{"compound": "MgTaNbO6", "space_group": "P4_2nm, tetragonal", "system": "biaxial ε∥ = +1.5%, (001) plane", "method": "HSE06@PBE", "calculated minimum direct band gap [eV]": 4.367}